Calculated properties

reaction Ru(EtCp)(dmpd)* + O* → Ru(cyclo[C(CHCH3)CHCHCHCH])(dmpd)* + OH* on Ru(0001) precovered with 5.0 O per nm², 1.59 nm² cell, dmpd: 2,4-dimethylpentadienyl; r2SCAN+rVV10//rev-vdW-DF2 (remark: the same calculation in rev-vdW-DF2 missed its lab check on clean surfaces' barriers; no saddle, and the path may rise further); energy of the proposed path's top above the separately adsorbed reactants: 1.42 eV